First-principles data

1. initially bare wurtzite ZnO(10-10) with 4.5 O/nm² each replaced by 2 Cl, 1.34 nm² cell: r2SCAN+rVV10 (remark: a rebuilt layer, which a real surface needn't reach) mean net atomic charge (Bader) before modification, surface Zn that gains 1 added Cl neighbours 1.27 e, Q_Bader (mean, after modification) of surface Zn bonded to 1 added Cl 1.27 e, initial mean bond distance to back-bonded O neighbors, intact bonds, for surface Zn that takes up 1 added Cl 1.940 angstrom, ⟨d(Zn–O)⟩ of the intact back bonds after modification for surface Zn bonded to 1 of the added Cl atoms 1.950 angstrom
2. Σ99 (557)[1-10] symmetric tilt grain boundary in diamond-cubic Si: r2SCAN (remark: not checked against measurements) ideal work of cleavage of the bulk crystal on the GB planes 3.06 J/m^2
3. a Ge dangling bond (backed by two Si and one Ge) near the interface of SiO2 on relaxed Si0.5Ge0.5(001), 1.4 Å into the Si0.5Ge0.5 from interface 1, total charge 0, reaction: Ge-H → bare Ge + H in a nearby bond: RPBE + transition-state theory with a kT/h prefactor (remark: one path at one site in one model; the same calculation in HSE06 missed its lab check) common logarithm of the forward rate coefficient in s⁻¹, with zero-point correction, at 125 °C -10.3, common logarithm of the forward rate coefficient in s⁻¹, with zero-point correction, at 400 °C -0.6, decadic logarithm of the ZPVE-corrected rate constant of the reverse reaction in s⁻¹ at 125 °C 8.3, decadic logarithm of the ZPVE-corrected rate constant of the reverse reaction in s⁻¹ at 400 °C 10.4
4. amorphous InGaZnO4 of low density (5.53 g/cm³), In atom (with a share of the trapped electrons; neighbours O at 2.13, 2.25, 2.29 and 2.64 Å; nearest metal In at 2.85 Å; 1.93 Å from the defect) at an O vacancy holding one H (charge -1; as H on metal; the missing O was bonded to 2 In and 1 Ga; nearest metals In at 1.9 Å, Ga at 1.9 Å, In at 2.1 Å, Zn at 3.9 Å and Zn at 3.9 Å): r2SCAN (remark: a learned potential made the glass; metals trap two of the electrons, and in HSE06 such forms are almost never as stable as charge +1) s-electron gain inside the atomic sphere vs. the same atom with no defect 0.14
5. electron-induced dipolar dissociation of gaseous Rh(NH2)2 into Rh(NH2)⁺ and NH2⁻: CCSD(T)//ωB97X-D3(BJ) (remark: not checked against measurements) thermodynamic energy threshold E_thr at 0 K 9.80 eV
6. aqueous conversion of [Bi(OH)2(H2O)4]⁺ (octahedral, singlet) to [Bi(OH)2(H2O)3]⁺ (square pyramidal, singlet), balanced by liquid water: ωB97M-V/SMD//B3LYP-D4 with 12 explicit outer waters and a learned potential's vibrations (remark: not checked against measurements; unsure by about 10 kJ/mol) standard ΔG at 25 °C 4.0 kJ/mol
7. the reaction CH3CHCH3* → CH3CCH3* + H* on Si-terminated tetragonal WSi2(112): RPBE//rev-vdW-DF2 (remark: not checked against measurements) reaction energy relative to isolated adsorbed species, without coadsorbate interactions 0.72 eV
8. organosilicate glass (SiCOH) with CH3/Si = 2/3 (Si27C18O45H54 model), reaction Si-O + HCl → Si-Cl + H-O of one molecule with one Si-O bond, at one 1.64 Å bond picked for a low product, with the attacked Si bonded to 3 O and 1 C, and the leaving O to 2 Si at an angle of 140° to the bond, before the molecule comes: r2SCAN+rVV10 (remark: the glass is a bond-switching model) atoms-in-molecules (AIM) charge on the Si undergoing attack 3.16 e, AIM charge on the departing oxygen atom -1.65 e
9. MoSi2 (I4/mmm), free-standing (101) slab, 0.59 nm thick,, 6 atomic layers, both faces Si-terminated and cut 0.99 Å above the next Mo layer, with 7.4 H atoms/nm² adsorbed in an ordered layer on the top face: RPBE on rescaled r2SCAN geometries (remark: not checked against measurements) E_ads per H atom (vs. ½ H2, negative = exothermic, ZPE excluded) -0.40 eV
10. a-InGaZnO (In:Ga:Zn = 5:1:6), O atom (bonded to 2 In and 2 Zn; 3.83 Å from the defect) at interstitial H (charge -1; as a hydroxyl; nearest metals Zn at 2.4 Å, Ga at 2.5 Å, Zn at 2.6 Å, In at 2.8 Å and In at 3.0 Å): LAK on r2SCAN geometries (remark: such values missed their lab check; a learned potential made the glass; it may ionize in a larger cell; metals trap two of the electrons, and in HSE06 such forms are almost never as stable as charge +1) ¹⁷O NMR quadrupolar coupling parameter C_Q 1.99 MHz
11. Hf0.5Zr0.5O2:Yb (18.8 cat%) in the monoclinic P21/c phase with compensating V_O on 4.69% of sites, stress-free, one quasi-random Hf13Zr13Yb6O61 cell: HSE06 (remark: the monoclinic phase is strongly distorted) direction-averaged clamped-strain static permittivity 17.5, lowest principal low-frequency permittivity at constant strain, electronic plus ionic 15.7, intermediate principal value of the clamped static dielectric tensor 17.7, maximum principal static dielectric constant, strain-clamped 19.1
12. a free-standing (010) film of 6 cation layers cut from monoclinic (P21/c) HfO2, with 1 NH3 taken up on each face per 26 Å² cell: r2SCAN+rVV10 (remark: not checked against measurements) ECoN in cation layer 1 from the surface (mean of both sides) 6.2, ECoN in cation layer 2 from the surface (mean of both sides) 6.7, ECoN in cation layer 3 from the surface (mean of both sides) 6.8
13. H-transfer step from adsorbed CHCHCHC(CH)CHC to the Ru(0001) surface, CHCHCHC(CH)CHC* → CCHCHC(CH)CHC* + H*: RPBE//rev-vdW-DF2 (remark: not checked against measurements) reaction energy relative to isolated adsorbed species, without coadsorbate interactions -0.33 eV
14. Si(001)–SiO2 interface model 4, O atom (bonded to 2 Si at 1.57 to 1.81 Å with an angle of 153°; 0.0 Å from the defect's centre; 3.1 Å into the amorphous SiO2 from the interface) at an O dangling bond (backed by one Si) (charge -1; 3.1 Å into the amorphous SiO2 from the interface) in a stack: HSE06 ΔSCF (remark: atoms' shifts narrowly missed their lab check; one small model of the interface) EB(O 1s, with defect) − EB(O 1s, same atom without defect) -2.64 eV
15. amorphous Si3N4, surface groups: 4.3 NH2/nm² + 4.3 NH/nm², reaction N-H* + RuCp2 → N-Ru(C5H5)* + CpH (RuCp2 = bis(cyclopentadienyl)ruthenium) at a full inhibitor layer of acetic acid (bound by AcOH + NH2* → C2H3O2* + NH3; 4.3 per nm²), 1.16 nm² cell, gas at 10 Pa: transition-state theory on rev-vdW-DF2//r2SCAN+rVV10 (remark: not checked against measurements; its edge-sharing tetrahedra may be unusually reactive; one patch of a glass that a learned potential made; the slab has a lower form; with estimated vibrations) log10(net TOF / s⁻¹) at 150 °C, without competing reactions -32.6, log10(net TOF / s⁻¹) at 250 °C, without competing reactions -26.5, log10(net TOF / s⁻¹) at 350 °C, without competing reactions -22.3
16. Rh (Fm-3m), kink site along the close-packed B step edge, with a triangular microfacet, on the (111) face, unreconstructed, from the vicinal (9 11 5) surface with kinks 6.7 Å apart and terraces 7.7 Å wide: PBEsol (remark: the same calculation in r2SCAN+rVV10 missed its lab check) E_kink 292 meV, estimated mean separation of thermally excited kinks (25 °C, independent-kink approximation) 11000 nm, estimated mean separation of thermally excited kinks (200 °C, independent-kink approximation) 170 nm, estimated mean separation of thermally excited kinks (400 °C, independent-kink approximation) 21 nm